crystal; symmetry; case; theory; remark; result; observed
tetragonal ScLi₂Sb; P4/mmm; -; rev-vdW-DF2; -; "density of states within about 0.2 eV of the Fermi level 0.339 states/eV per atom; mean Fermi velocity 3.886 10⁵ m/s"; -
trigonal Ni₂AgCuIn₂; P3m1; -; AM05; -; density of states within about 0.2 eV of the Fermi level 0.479 states/eV per atom; -
trigonal Sn₃SSe₂Te₃; P3m1; -; HSEsol+SOC; -; density of states within about 0.2 eV of the Fermi level 0.327 states/eV per atom; -
rhombohedral CSi₇; R3; -; PBEsol; doubtful: the cells may differ in a second way, such as a distortion that only some of them made, so their differences needn't come from the stated change; "density of states within about 0.2 eV of the Fermi level 0.229 states/eV per atom; shear modulus (Hill average) 41.40 GPa; Young's modulus (Hill average) 99.06 GPa; elastic constant C11 187.9 GPa; elastic constant C12 55.68 GPa; elastic constant C13 43.64 GPa"; -
trigonal In₃TePS; P3m1; -; HSE06; doubtful; density of states within about 0.2 eV of the Fermi level 0.228 states/eV per atom; -
tetragonal TiRhCuSi₂; I4̄m2; at the lattice parameters of ZrRhCuSi₂; revTPSS; -; density of states within about 0.2 eV of the Fermi level 0.549 states/eV per atom; -
tetragonal La₃Sn; I4/mmm; -; BEEF-vdW; -; "density of states within about 0.2 eV of the Fermi level 1.416 states/eV per atom; mean Fermi velocity 3.275 10⁵ m/s"; -
tetragonal BaRuAs; P4/nmm; -; PBEsol; -; "density of states within about 0.2 eV of the Fermi level 0.737 states/eV per atom; shear modulus (Hill average) 20.00 GPa; Young's modulus (Hill average) 49.25 GPa; elastic constant C11 107.0 GPa; elastic constant C12 24.75 GPa; elastic constant C13 12.85 GPa"; -
L12 VPd₃; -; +2.25% strain along [111], no Poisson relaxation; HISS; not the ground state; "density of states within about 0.2 eV of the Fermi level 0.446 states/eV per atom; spin polarisation near the Fermi level -56.25 %; largest spin moment on one atom 2.604 μB"; -
trigonal SiGe₄C; P3m1; under 4.5 GPa; vdW-DF3-opt2; -; density of states within about 0.2 eV of the Fermi level 0.092 states/eV per atom; -
cubic Pt₂Si (diplatinum silicide); Fm3̄m; -; PBEsol+SOC; -; density of states within about 0.2 eV of the Fermi level 0.512 states/eV per atom; -
ZrCuAl; P63/mmc; on the lattice of TiCuAl; PBEsol; -; "density of states within about 0.2 eV of the Fermi level 0.690 states/eV per atom; Drude plasma energy (mean over directions) 5.345 eV; Drude plasma energy (in the basal plane) 3.154 eV; Drude plasma energy (along c) 8.111 eV; resistivity times mean free path, ρλ (mean over directions) 8.378 10⁻¹⁶ Ω m²; resistivity times mean free path, ρλ (in the basal plane) 22.00 10⁻¹⁶ Ω m²"; -
hexagonal W₄TaN₅; P6̄m2; -; HSE06; -; density of states within about 0.2 eV of the Fermi level 0.340 states/eV per atom; -
orthorhombic Hg₄MnSe₂Te₃; Imm2; -; r2SCAN+rVV10; not the ground state; "density of states within about 0.2 eV of the Fermi level 0.044 states/eV per atom; spin polarisation near the Fermi level 77.40 %; largest spin moment on one atom 4.522 μB"; -
A15 V₃Ge; Pm3̄n; uniaxially strained by +2.4% along [110]; r2SCAN; -; "density of states within about 0.2 eV of the Fermi level 1.336 states/eV per atom; energy relative to the unstrained cell 3.018 meV/atom; uniaxial stress, positive in tension 4.033 GPa"; -
D019 Fe3Sn; P63/mmc; +1.2% biaxial strain in the (0001) plane; SCAN+rVV10; -; "density of states within about 0.2 eV of the Fermi level 0.599 states/eV per atom; spin polarisation near the Fermi level -32.59 %; largest spin moment on one atom 2.695 μB; energy relative to the unstrained cell 5.307 meV/atom; mean in-plane stress, positive in tension 3.229 GPa"; unstrained Fe3Sn (D0_19, P63/mmc): ordered moment 2.27 μB (for Fe, 77 K)